Computed values

| formula | symmetry | case | theory | energy of substitution [eV] |
|---|---|---|---|---|
| Mg<sub>4</sub>YAu<sub>5</sub> | P4/mmm | Al on the Mg site (next to 8 Au and 6 Mg), sublattice concentration 1/16 | PET-OMat-S (machine-learned potential) | 0.42 |